Calculated properties

Within binary-encounter-Bethe (BEB) theory on Hartree-Fock orbitals with an ωB97M-V threshold, gaseous GaH2(AsH3) (name: (arsine)dihydridogallium) (remark: not checked against measurements) is found to have a total EI cross section (8 eV) of 0.313 Å², a total EI cross section (10 eV) of 0.791 Å², a total EI cross section (12 eV) of 1.39 Å², a total EI cross section (15 eV) of 2.60 Å², a total EI cross section (20 eV) of 4.90 Å² and a total EI cross section (30 eV) of 7.59 Å². Within binary-encounter-Bethe (BEB) theory on Hartree-Fock orbitals with an ωB97M-V threshold, gaseous IrCp(CO)2 (name: dicarbonyl(cyclopentadienyl)iridium) (remark: not checked against measurements; Hartree-Fock's electronic state may differ from DFT's) is found to have a total EI cross section (8 eV) of 0.0716 Å², a total EI cross section (10 eV) of 0.526 Å², a total EI cross section (12 eV) of 1.40 Å², a total EI cross section (15 eV) of 3.16 Å², a total EI cross section (20 eV) of 6.81 Å² and a total EI cross section (30 eV) of 13.2 Å². gaseous Ir(EtCp)(cod) (name: (1,5-cyclooctadiene)(ethylcyclopentadienyl)iridium) was studied in binary-encounter-Bethe (BEB) theory on Hartree-Fock orbitals with an ωB97M-V threshold (remark: not checked against measurements; Hartree-Fock's electronic state may differ from DFT's), where its total EI cross section (8 eV) equals 0.262 Å², its total EI cross section (10 eV) equals 1.06 Å², its total EI cross section (12 eV) equals 2.90 Å², its total EI cross section (15 eV) equals 6.93 Å², its total EI cross section (20 eV) equals 15.5 Å² and its total EI cross section (30 eV) equals 28.3 Å². gaseous LaBr2 (name: lanthanum dibromide) was studied in binary-encounter-Bethe (BEB) theory on Hartree-Fock orbitals with an ωB97M-V threshold (remark: not checked against measurements; Hartree-Fock's electronic state may differ from DFT's), where its total EI cross section (8 eV) equals 0.867 Å², its total EI cross section (10 eV) equals 1.55 Å², its total EI cross section (12 eV) equals 2.66 Å², its total EI cross section (15 eV) equals 5.53 Å², its total EI cross section (20 eV) equals 8.98 Å² and its total EI cross section (30 eV) equals 12.4 Å². gaseous AlMe(SiH3) (name: methyl(silyl)aluminium) was studied in binary-encounter-Bethe (BEB) theory on Hartree-Fock orbitals with an ωB97M-V threshold (remark: not checked against measurements), where its total EI cross section (8 eV) equals 0.314 Å², its total EI cross section (10 eV) equals 0.876 Å², its total EI cross section (12 eV) equals 1.63 Å², its total EI cross section (15 eV) equals 3.17 Å², its total EI cross section (20 eV) equals 6.06 Å² and its total EI cross section (30 eV) equals 9.49 Å². gaseous AlH(SH) (name: hydrido(sulfanyl)aluminium) was studied in binary-encounter-Bethe (BEB) theory on Hartree-Fock orbitals with an ωB97M-V threshold (remark: not checked against measurements), where its total EI cross section (8 eV) equals 0.0314 Å², its total EI cross section (10 eV) equals 0.449 Å², its total EI cross section (12 eV) equals 1.11 Å², its total EI cross section (15 eV) equals 2.48 Å², its total EI cross section (20 eV) equals 4.62 Å² and its total EI cross section (30 eV) equals 6.91 Å². Within binary-encounter-Bethe (BEB) theory on Hartree-Fock orbitals with an ωB97M-V threshold, gaseous ScH2 (name: scandium dihydride) (remark: not checked against measurements; Hartree-Fock's electronic state may differ from DFT's) is found to have a total EI cross section (8 eV) of 0.176 Å², a total EI cross section (10 eV) of 0.488 Å², a total EI cross section (12 eV) of 1.24 Å², a total EI cross section (15 eV) of 2.45 Å², a total EI cross section (20 eV) of 3.86 Å² and a total EI cross section (30 eV) of 5.20 Å². gaseous RhCp(CO)(NCMe) (name: (acetonitrile)(carbonyl)(cyclopentadienyl)rhodium) was studied in binary-encounter-Bethe (BEB) theory on Hartree-Fock orbitals with an ωB97M-V threshold (remark: not checked against measurements; Hartree-Fock's electronic state may differ from DFT's), where its total EI cross section (8 eV) equals 0.559 Å², its total EI cross section (10 eV) equals 1.41 Å², its total EI cross section (12 eV) equals 2.77 Å², its total EI cross section (15 eV) equals 5.00 Å², its total EI cross section (20 eV) equals 9.72 Å² and its total EI cross section (30 eV) equals 17.4 Å². Within binary-encounter-Bethe (BEB) theory on Hartree-Fock orbitals with an ωB97M-V threshold, gaseous Hf(EtCp)(NMe2)2 (name: bis(dimethylamido)(ethylcyclopentadienyl)hafnium) (remark: not checked against measurements; Hartree-Fock's electronic state may differ from DFT's) is found to have a total EI cross section (8 eV) of 0.910 Å², a total EI cross section (10 eV) of 2.09 Å², a total EI cross section (12 eV) of 3.81 Å², a total EI cross section (15 eV) of 6.96 Å², a total EI cross section (20 eV) of 14.3 Å² and a total EI cross section (30 eV) of 25.4 Å². Within binary-encounter-Bethe (BEB) theory on Hartree-Fock orbitals with an ωB97M-V threshold, gaseous AlMe(OSiMe3) (name: methyl(trimethylsiloxo)aluminium) (remark: not checked against measurements) is found to have a total EI cross section (8 eV) of 0.208 Å², a total EI cross section (10 eV) of 0.641 Å², a total EI cross section (12 eV) of 1.16 Å², a total EI cross section (15 eV) of 2.68 Å², a total EI cross section (20 eV) of 7.20 Å² and a total EI cross section (30 eV) of 13.4 Å². gaseous InMePh (name: methyl(phenyl)indium) was studied in binary-encounter-Bethe (BEB) theory on Hartree-Fock orbitals with an ωB97M-V threshold (remark: not checked against measurements), where its total EI cross section (8 eV) equals 0.239 Å², its total EI cross section (10 eV) equals 0.879 Å², its total EI cross section (12 eV) equals 2.12 Å², its total EI cross section (15 eV) equals 4.19 Å², its total EI cross section (20 eV) equals 8.31 Å² and its total EI cross section (30 eV) equals 14.1 Å². Within binary-encounter-Bethe (BEB) theory on Hartree-Fock orbitals with an ωB97M-V threshold, gaseous Ga(NEtMe)3 (name: tris(ethylmethylamido)gallium) (remark: not checked against measurements) is found to have a total EI cross section (8 eV) of 0.0818 Å², a total EI cross section (10 eV) of 0.677 Å², a total EI cross section (12 eV) of 1.61 Å², a total EI cross section (15 eV) of 4.10 Å², a total EI cross section (20 eV) of 11.0 Å² and a total EI cross section (30 eV) of 21.8 Å². gaseous Y(OH)2 (name: dihydroxoyttrium) was studied in binary-encounter-Bethe (BEB) theory on Hartree-Fock orbitals with an ωB97M-V threshold (remark: not checked against measurements; Hartree-Fock's electronic state may differ from DFT's), where its total EI cross section (8 eV) equals 1.23 Å², its total EI cross section (10 eV) equals 2.01 Å², its total EI cross section (12 eV) equals 2.55 Å², its total EI cross section (15 eV) equals 3.48 Å², its total EI cross section (20 eV) equals 4.98 Å² and its total EI cross section (30 eV) equals 6.81 Å². gaseous Si(NMe2)3(OiPr) (name: tris(dimethylamino)(isopropoxy)silane) was studied in binary-encounter-Bethe (BEB) theory on Hartree-Fock orbitals with an ωB97M-V threshold (remark: not checked against measurements), where its total EI cross section (8 eV) equals 0.0256 Å², its total EI cross section (10 eV) equals 0.486 Å², its total EI cross section (12 eV) equals 1.36 Å², its total EI cross section (15 eV) equals 3.66 Å², its total EI cross section (20 eV) equals 10.7 Å² and its total EI cross section (30 eV) equals 22.1 Å². Within binary-encounter-Bethe (BEB) theory on Hartree-Fock orbitals with an ωB97M-V threshold, gaseous MoCpCl(CO) (name: carbonylchloro(cyclopentadienyl)molybdenum) (remark: not checked against measurements; Hartree-Fock's electronic state may differ from DFT's) is found to have a total EI cross section (8 eV) of 0.0750 Å², a total EI cross section (10 eV) of 0.411 Å², a total EI cross section (12 eV) of 1.33 Å², a total EI cross section (15 eV) of 3.48 Å², a total EI cross section (20 eV) of 7.59 Å² and a total EI cross section (30 eV) of 13.9 Å². gaseous Al(vinyl)Cl (name: chloro(vinyl)aluminium) was studied in binary-encounter-Bethe (BEB) theory on Hartree-Fock orbitals with an ωB97M-V threshold (remark: not checked against measurements), where its total EI cross section (8 eV) equals 0.0486 Å², its total EI cross section (10 eV) equals 0.426 Å², its total EI cross section (12 eV) equals 0.958 Å², its total EI cross section (15 eV) equals 2.47 Å², its total EI cross section (20 eV) equals 5.13 Å² and its total EI cross section (30 eV) equals 8.54 Å². Within binary-encounter-Bethe (BEB) theory on Hartree-Fock orbitals with an ωB97M-V threshold, gaseous Ta(O)Me2 (name: dimethyloxotantalum) (remark: not checked against measurements; Hartree-Fock's electronic state may differ from DFT's) is found to have a total EI cross section (8 eV) of 0.0269 Å², a total EI cross section (10 eV) of 0.289 Å², a total EI cross section (12 eV) of 0.605 Å², a total EI cross section (15 eV) of 1.70 Å², a total EI cross section (20 eV) of 4.48 Å² and a total EI cross section (30 eV) of 8.19 Å². gaseous CdMe (name: methylcadmium) was studied in binary-encounter-Bethe (BEB) theory on Hartree-Fock orbitals with an ωB97M-V threshold (remark: not checked against measurements), where its total EI cross section (8 eV) equals 0.222 Å², its total EI cross section (10 eV) equals 0.773 Å², its total EI cross section (12 eV) equals 1.40 Å², its total EI cross section (15 eV) equals 2.29 Å², its total EI cross section (20 eV) equals 3.76 Å² and its total EI cross section (30 eV) equals 5.95 Å². Within binary-encounter-Bethe (BEB) theory on Hartree-Fock orbitals with an ωB97M-V threshold, gaseous InMe (name: methylindium) (remark: not checked against measurements) is found to have a total EI cross section (8 eV) of 0.143 Å², a total EI cross section (10 eV) of 0.811 Å², a total EI cross section (12 eV) of 1.39 Å², a total EI cross section (15 eV) of 2.43 Å², a total EI cross section (20 eV) of 4.15 Å² and a total EI cross section (30 eV) of 6.13 Å². Within binary-encounter-Bethe (BEB) theory on Hartree-Fock orbitals with an ωB97M-V threshold, gaseous SiEt(OMe)2 (name: ethyldimethoxosilicon) (remark: not checked against measurements) is found to have a total EI cross section (8 eV) of 0.154 Å², a total EI cross section (10 eV) of 0.482 Å², a total EI cross section (12 eV) of 0.777 Å², a total EI cross section (15 eV) of 2.00 Å², a total EI cross section (20 eV) of 5.29 Å² and a total EI cross section (30 eV) of 10.7 Å². Within binary-encounter-Bethe (BEB) theory on Hartree-Fock orbitals with an ωB97M-V threshold, gaseous YCl (name: yttrium monochloride) (remark: not checked against measurements; Hartree-Fock's electronic state may differ from DFT's) is found to have a total EI cross section (8 eV) of 0.956 Å², a total EI cross section (10 eV) of 2.20 Å², a total EI cross section (12 eV) of 3.13 Å², a total EI cross section (15 eV) of 4.69 Å², a total EI cross section (20 eV) of 6.67 Å² and a total EI cross section (30 eV) of 8.45 Å². gaseous SnMe3(OPh) (name: trimethyl(phenoxo)tin) was studied in binary-encounter-Bethe (BEB) theory on Hartree-Fock orbitals with an ωB97M-V threshold (remark: not checked against measurements), where its total EI cross section (8 eV) equals 0.0622 Å², its total EI cross section (10 eV) equals 0.726 Å², its total EI cross section (12 eV) equals 1.75 Å², its total EI cross section (15 eV) equals 3.93 Å², its total EI cross section (20 eV) equals 9.52 Å² and its total EI cross section (30 eV) equals 17.8 Å². gaseous Ru(NMe2) (name: (dimethylamido)ruthenium) was studied in binary-encounter-Bethe (BEB) theory on Hartree-Fock orbitals with an ωB97M-V threshold (remark: not checked against measurements; its ionization threshold is unsure; Hartree-Fock's electronic state may differ from DFT's), where its total EI cross section (8 eV) equals 0.179 Å², its total EI cross section (10 eV) equals 0.955 Å², its total EI cross section (12 eV) equals 1.89 Å², its total EI cross section (15 eV) equals 3.64 Å², its total EI cross section (20 eV) equals 6.81 Å² and its total EI cross section (30 eV) equals 11.0 Å². gaseous MoCp2 (name: bis(cyclopentadienyl)molybdenum) was studied in binary-encounter-Bethe (BEB) theory on Hartree-Fock orbitals with an ωB97M-V threshold (remark: not checked against measurements; Hartree-Fock's electronic state may differ from DFT's), where its total EI cross section (8 eV) equals 0.375 Å², its total EI cross section (10 eV) equals 1.53 Å², its total EI cross section (12 eV) equals 3.51 Å², its total EI cross section (15 eV) equals 6.31 Å², its total EI cross section (20 eV) equals 11.9 Å² and its total EI cross section (30 eV) equals 19.9 Å². Within binary-encounter-Bethe (BEB) theory on Hartree-Fock orbitals with an ωB97M-V threshold, gaseous SnCl (name: tin monochloride) (remark: not checked against measurements) is found to have a total EI cross section (8 eV) of 0.203 Å², a total EI cross section (10 eV) of 0.717 Å², a total EI cross section (12 eV) of 1.27 Å², a total EI cross section (15 eV) of 2.69 Å², a total EI cross section (20 eV) of 4.72 Å² and a total EI cross section (30 eV) of 6.88 Å². gaseous AlI2 (name: aluminium diiodide) was studied in binary-encounter-Bethe (BEB) theory on Hartree-Fock orbitals with an ωB97M-V threshold (remark: not checked against measurements), where its total EI cross section (8 eV) equals 0.0141 Å², its total EI cross section (10 eV) equals 0.408 Å², its total EI cross section (12 eV) equals 1.80 Å², its total EI cross section (15 eV) equals 4.68 Å², its total EI cross section (20 eV) equals 8.39 Å² and its total EI cross section (30 eV) equals 12.1 Å². gaseous W(CO)4(CNMe) (name: tetracarbonyl(methyl isocyanide)tungsten) was studied in binary-encounter-Bethe (BEB) theory on Hartree-Fock orbitals with an ωB97M-V threshold (remark: not checked against measurements; its ionization threshold is unsure; Hartree-Fock's electronic state may differ from DFT's), where its total EI cross section (8 eV) equals 0.381 Å², its total EI cross section (10 eV) equals 1.78 Å², its total EI cross section (12 eV) equals 3.02 Å², its total EI cross section (15 eV) equals 4.58 Å², its total EI cross section (20 eV) equals 8.14 Å² and its total EI cross section (30 eV) equals 14.8 Å². gaseous SiMe2(NCO) (name: (isocyanato)dimethylsilicon) was studied in binary-encounter-Bethe (BEB) theory on Hartree-Fock orbitals with an ωB97M-V threshold (remark: not checked against measurements), where its total EI cross section (8 eV) equals 0.0711 Å², its total EI cross section (10 eV) equals 0.393 Å², its total EI cross section (12 eV) equals 0.709 Å², its total EI cross section (15 eV) equals 1.56 Å², its total EI cross section (20 eV) equals 4.13 Å² and its total EI cross section (30 eV) equals 8.26 Å². gaseous Ir(iPr-amd)(CO)2 (name: dicarbonyl(N,N'-diisopropylacetamidinato)iridium) was studied in binary-encounter-Bethe (BEB) theory on Hartree-Fock orbitals with an ωB97M-V threshold (remark: not checked against measurements; Hartree-Fock's electronic state may differ from DFT's), where its total EI cross section (8 eV) equals 0.112 Å², its total EI cross section (10 eV) equals 0.625 Å², its total EI cross section (12 eV) equals 1.60 Å², its total EI cross section (15 eV) equals 4.11 Å², its total EI cross section (20 eV) equals 10.7 Å² and its total EI cross section (30 eV) equals 21.6 Å². Within binary-encounter-Bethe (BEB) theory on Hartree-Fock orbitals with an ωB97M-V threshold, gaseous RuCpEt (name: (cyclopentadienyl)(ethyl)ruthenium) (remark: not checked against measurements; Hartree-Fock's electronic state may differ from DFT's) is found to have a total EI cross section (8 eV) of 0.348 Å², a total EI cross section (10 eV) of 1.05 Å², a total EI cross section (12 eV) of 2.49 Å², a total EI cross section (15 eV) of 4.79 Å², a total EI cross section (20 eV) of 9.41 Å² and a total EI cross section (30 eV) of 16.1 Å². gaseous Al(nPr)Cl (name: chloro(propyl)aluminium) was studied in binary-encounter-Bethe (BEB) theory on Hartree-Fock orbitals with an ωB97M-V threshold (remark: not checked against measurements), where its total EI cross section (8 eV) equals 0.113 Å², its total EI cross section (10 eV) equals 0.515 Å², its total EI cross section (12 eV) equals 0.940 Å², its total EI cross section (15 eV) equals 2.49 Å², its total EI cross section (20 eV) equals 5.93 Å² and its total EI cross section (30 eV) equals 10.5 Å². gaseous ZrCl2(OMe) (name: dichloro(methoxo)zirconium) was studied in binary-encounter-Bethe (BEB) theory on Hartree-Fock orbitals with an ωB97M-V threshold (remark: not checked against measurements; Hartree-Fock's electronic state may differ from DFT's), where its total EI cross section (8 eV) equals 0.0856 Å², its total EI cross section (10 eV) equals 0.370 Å², its total EI cross section (12 eV) equals 0.616 Å², its total EI cross section (15 eV) equals 2.19 Å², its total EI cross section (20 eV) equals 5.49 Å² and its total EI cross section (30 eV) equals 9.96 Å².